When the Y(Zr) defect in monoclinic ZrO2 in No. 14 (total magnetization (μB): 2 for q = +1, 1 for q = 0, metastable minimum for q = +1) is calculated with HSE06 hybrid DFT (remark: the same atoms are lower as another defect; such values missed their lab check), the effective phonon energy (charge +1, along the +1/0 configuration coordinate) is 32 meV, the relaxation energy (charge 0, from the geometry of charge +1) is 1.21 eV, the Huang Rhys factor (charge 0, from the geometry of charge +1) is 28, the effective phonon energy (charge 0, along the +1/0 configuration coordinate) is 37 meV and the emission width at 0 K (electron capture at charge +1) is 0.58 eV.